First-principles data

crystal & space group & method & result \\
\hline
CuTe₂Br & P2₁/c & r²SCAN+rVV10 & copper 3d occupation number per atom 9.8; VBM-referenced center of mass of the occupied Cu 3d partial DOS -1.59 eV; tellurium 5s occupation number per atom 1.9; VBM-referenced center of mass of the occupied Te 5s partial DOS -11.40 eV; tellurium 5p occupation number per atom 4.0; VBM-referenced center of mass of the occupied Te 5p partial DOS -3.13 eV \\
C₁₆H₁₀O₁₀Zn₂ & P1̄ & r²SCAN+rVV10 & Pugh's ratio B/G 2.09; longitudinal acoustic velocity 4.42 km/s; transverse elastic wave velocity vt 2.39 km/s; mean sound speed 2.67 km/s; Debye characteristic temperature 374 K; κ_min 1.1 W/mK \\